First-principles data

1. AlB2P3 (Cmcm), at 2 GPa: rev-vdW-DF2 lattice constant a 3.368 Å, lattice constant b 18.27 Å, lattice constant c 6.538 Å, density 2.336 g/cm³, mean distance to the nearest neighbour 1.911 Å, shortest distance from B to its first shell of neighbours 1.841 Å